Simulation summary

crystal	case	functional	remark	shortest nonbonded distance from adsorbate H to surface F [Å]	largest change in C-O bond length on adsorption [Å]
Si(OEt)4 adsorbed on fluorinated rutile SnO2(110), with 4.7 terminal F and 4.7 bridging F per nm²	coverage 0.78 per nm², intact	r2SCAN+rVV10	the gap nearly closes, so it's sensitive to the cell and method	2.32	0.017